Computed values

* unsupported (001) nanosheet comprising 4 cationic layers of m-ZrO2 (P21/c), O → 2 F substitution, 2 per 27 Å² on each side: r2SCAN+rVV10 (remark: not checked against measurements) surface energy (mean of both faces, relative to the crystal and free HF and H2O at 0 K) -0.98 J m-2, energy with respect to the bulk monoclinic (P21/c) phase and isolated HF and H2O molecules at 0 K -409.2 meV per cation, E(products) − E(reactants) per O replaced by 2 F when the clean slab reacts with HF and liberates H2O -2.320 eV, magnitude of the vacuum potential step across the slab 0.01 eV, ionisation potential shift relative to the clean slab (measured from the bulk valence band maximum, averaged over the two faces) 1.71 eV
* reaction CHCCHCHC* → CCHCHC* + CH* on Mo/Si-terminated tetragonal MoSi2(110): RPBE//rev-vdW-DF2 forward barrier Ea,fwd, referenced to the adsorbed reactant 1.39 eV
* N on Si's site with added H near the interface of pseudomorphic Si0.75Ge0.25 on Si(001), 3.7 Å deep in Si, measured from interface 1: r2SCAN (remark: one site in one model; shallow levels aren't counted) lowest-energy charge state over the entire Si0.75Ge0.25 bandgap 0.00 e
* single Ne atom on a pristine freestanding 1H-MoSe2 monolayer, at the equilibrium physisorption geometry: r2SCAN+rVV10 distance from the midplane of the sheet 4.63 Å, Bader effective charge of Ne -0.01 e, nearest-neighbor distance from guest Ne to sheet Se 3.51 Å, maximum atomic displacement in the sheet 0.00 Å, total magnetic moment 0.00 μB